{"compound": "trigonal TaMo2N4", "space_group": "P-3m1, #164", "method": "r2SCAN", "magnetic moment [Bohr magnetons per atom]": 0.0}